formula & space group & system & theory & remark & result \\
\hline
(0001) surface of β-Si₃N₄ terminated by Cl (6.0 nm⁻²) and NH (6.0 nm⁻²) & - & etch step (*N)2(*NH)SiCl + HCl(g) → (*N)2SiCl2···*NH2 (HCl adding across the Si-N back bond (to *NH)), simulation box with 1.50 nm² in-plane area & RPBE//r2SCAN+rVV10 & r2SCAN+rVV10 missed its lab check on barriers & forward barrier from the adsorbed state 2.44 eV; TS energy relative to isolated reactants 2.48 eV; energy barrier for the reverse reaction 0.03 eV; effective activation energy Ea,eff (greatest rise from any state to any later state) 2.48 eV \\
substrate-free ultrathin HfO₂ film (polar orthorhombic Pmn21 parent phase, (100) orientation, 7 cation layers) & - & Miller indices referred to a 3.4 × 5.1 × 3.8 Å cell, clean surface & r2SCAN+rVV10 & not checked against measurements; it may have no barrier to the lower form; only metastable & layer-averaged bond length for cation layer 1 (layer 1 outermost, both faces averaged) 2.045 Å; layer-averaged bond length for cation layer 2 (layer 1 outermost, both faces averaged) 2.134 Å; layer-averaged bond length for cation layer 3 (layer 1 outermost, both faces averaged) 2.120 Å; layer-averaged bond length for cation layer 4 (layer 1 outermost, both faces averaged) 2.136 Å \\
Ti-terminated C49 TiSi2(010) / 7 atomic planes of N-terminated rock-salt TiN(111) / Ti-terminated C49 TiSi2(010) junction & - & bottom layer first, 3, 5 and 3 surface cells matched in that order, strain at most 2.2%, close-packed rows parallel & PBEsol & the same calculation in r2SCAN missed its lab check; an idealized interface; a lower structure may exist & work of adhesion at the upper TiN/TiSi₂ interface 4.12 J/m2 \\
the reaction CH3NH* → CH2NH* + H* on Al/Rh-terminated RhAl(110) & - & - & rev-vdW-DF2 & not checked against measurements & reaction energy E_rxn, non-interacting separate adsorbates 0.14 eV \\
bare a-InGaZnO₄ surface & - & C atom (in C5H5; bonded to H and 2 C; one of 4 alike) of reacted MgCp2 (split into C5H5Mg (on O and Zn) and C5H5 (on In)), surface coverage 0.86 nm⁻² & PBEsol ΔSCF on r2SCAN+rVV10 geometries & its lab check passed, but had no case like this; one small patch, and a learned potential made the glass; other products may be lower & binding energy Eb of the carbon 1s level with respect to the vacuum level of the surface without adsorbates (calibrated to one measured line) 289.40 eV \\
decomposition CH₃CH(CH₃)CH₃* → CH₃CH(CH₂)CH₃* + H* over Al-terminated γ-TiAl(110) & - & - & RPBE//rev-vdW-DF2 & the reactant is unbound in this method, so this means little & forward activation barrier from the adsorbed reactant 1.82 eV \\
a-Ga-Zn-O (cation ratio Ga:Zn = 2:1) & - & Zn atom (bonded to 4 O; 3.86 Å from the defect) at interstitial H (charge -1; as H on metal; nearest metals Ga at 1.6 Å, Ga at 2.1 Å, Ga at 2.9 Å, Zn at 3.1 Å and Zn at 3.2 Å) & HSE06 on r2SCAN geometries & such values missed their lab check; a learned potential made the glass; usually not the lowest form at this charge; includes a lasting rearrangement of the glass & electric quadrupole interaction constant C_Q(⁶⁷Zn) -32.4 MHz \\
amorphous Al₂O₃ surface with an OH density of 7.2 nm⁻² & - & reaction Ru(tmm)(CO)3 → Ru(tmm)(CO)2* + CO (Ru(tmm)(CO)3 = tricarbonyl(trimethylenemethane)ruthenium), 1.11 nm² of surface per supercell & r2SCAN+rVV10 & not checked against measurements; one patch of a glass that a learned potential made; the slab has a lower form & reaction energy to the adsorbed products, relative to the separated reactants 0.26 eV; reaction energy between isolated reactants and isolated products 0.58 eV; desorption energy of the gaseous by-product 0.32 eV \\
Ag solute at the Cu Σ5(310)[001] STGB (fcc) & - & solute coverage of 1.24 nm⁻² & PBEsol & the same calculation in r2SCAN missed its lab check & E_seg at the most stable site (reference: most stable site in bulk Cu, negative = bound) -0.77 eV \\
amorphous SiO₂ surface with an OH density of 4.1 nm⁻² & - & 1-hexyne adsorbed, 1.45 nm² of surface per supercell & ωB97M-V//r2SCAN+rVV10 & not checked against measurements; one patch of a glass that a learned potential made; the slab has a lower form & adsorption energy for molecular (undissociated) adsorption, negative if favourable -0.97 eV \\
Al(EtCp)(CH3)2 adsorbed on Al/Ir-terminated IrAl(110) & - & - & detailed balance with unit sticking on optB88-vdW//rev-vdW-DF2 & the same calculation in rev-vdW-DF2 missed its lab check on binding energies & log10 of the desorption rate constant in s⁻¹ at 200 °C -8.4; log10 of the desorption rate constant in s⁻¹ at 300 °C -3.2; log10 of the desorption rate constant in s⁻¹ at 400 °C 0.4 \\
Si substituting for Mo at the coincidence interface of tetragonal MoSi2(110) with two sheets of graphene & - & one antisite atom per 0.71 nm², matched at 4:13 surface cells, rotated by 13.9°, graphene strained by 2.1% and 1.8% & rev-vdW-DF2 & the same calculation in r2SCAN missed its lab check; an idealized interface, with no sites tried inside the graphene & ΔW_sep per antisite (Rice–Wang), antisite on the MoSi₂ fracture surface, negative if embrittling -0.12 eV \\
wurtzite GaN & P6₃mc, no. 186 & platinum substitutional on gallium, charge 0, spin 3/2, about C3v symmetry, nucleus: Ga with 4 N at 1.93 to 1.95 Å, 3.2 Å from the atom with the most spin, mean of 3 alike & DD-PBE0 on HSE06 geometries & the isotropic part lacks core polarization & A_iso(⁶⁹Ga) -0.51 MHz; ⁶⁹Ga anisotropic hyperfine parameter b (A∥ = a + 2b) 0.95 MHz \\
Heusler Pd2ZrAl & Fm-3m & r2SCAN structure & PBEsol + Boltzmann transport with a constant relaxation time & the same calculation in r2SCAN missed its lab check on Hall coefficients for a constant mean free path; the lattice has imaginary phonons at 295 K in one or more functionals & low-field Hall coefficient R0 at T = 295 K 0.357 ×10⁻¹⁰ m³/C \\
oxygen vacancy (V_O) in amorphous indium gallium zinc oxide with In:Ga:Zn = 4:2:3 & - & independent structural model 6 with 168 atoms & HSE06 & a learned potential made the glass; not checked against measurements; corrected for the glass's own relaxation & activation energy for long-range migration out of the deepest trap site, charge +2 1.26 eV \\
HF-adsorbed AlN(101̄0) (surface density 6.5 HF nm⁻², no preadsorbed species) & - & periodic surface cell, 0.93 nm² in area & r2SCAN+rVV10 & from a provisional projection & mean ICOHP in the starting surface of the aluminum–nitrogen back bonds that remain intact, surface Al subsequently bonded to 1 added F -6.41 eV; mean ICOHP of remaining aluminum–nitrogen back bonds after the modification at surface Al attached to 1 added F -5.44 eV \\